We ran PBE+D3(BJ) on InVS2Se2 (Cm) (+0.75% uniaxial strain along [001]) and found that its average DOS within approximately ±0.2 eV of the Fermi level is 0.264 states/eV per atom, its spin polarisation of the electronic states near the Fermi level is 81.69 %, its maximum spin magnetic moment on a single atom is 1.724 Bohr magnetons, its elastic strain energy is 0.212 meV atom⁻¹ and its uniaxial tensile stress (negative in compression) is 0.543 GPa.
We ran DFT-LDA on Au (Im-3m) and found that its average DOS within approximately ±0.2 eV of the Fermi level is 0.279 states/eV per atom and its mean carrier speed at the Fermi energy is 14.11 10⁵ m/s.
When TiHfCN (R3m) is calculated with GGA-PBE, the average DOS within approximately ±0.2 eV of the Fermi level is 0.296 states/eV per atom and the mean carrier speed at the Fermi energy is 6.661 10⁵ m/s.
When TiTaC2 (R-3m) (lattice parameters set to ZrTaC2 values) is calculated with r2SCAN meta-GGA, the average DOS within approximately ±0.2 eV of the Fermi level is 0.323 states/eV per atom and the mean carrier speed at the Fermi energy is 6.496 10⁵ m/s.
When Pb3Si (P3m1) is calculated with rVV10, the average DOS within approximately ±0.2 eV of the Fermi level is 0.489 states/eV per atom.
We ran GGA-PBEsol on L12 TiCo3 (Pm-3m) and found that its average DOS within approximately ±0.2 eV of the Fermi level is 1.312 states/eV per atom, its mean carrier speed at the Fermi energy is 2.312 10⁵ m/s, its spin polarisation of the electronic states near the Fermi level is -43.88 %, its G_VRH is 97.50 GPa, its VRH Young's modulus is 223.4 GPa and its elastic modulus C11 is 185.0 GPa.
When Sr2TiBiO6 (P4/mmm) is calculated with GGA-PBE, the average DOS within approximately ±0.2 eV of the Fermi level is 0.095 states/eV per atom.
We ran GGA-PBEsol on CuSn4As3 (P-6m2) (lattice parameters set to CuCd4As3 values) and found that its average DOS within approximately ±0.2 eV of the Fermi level is 0.508 states/eV per atom.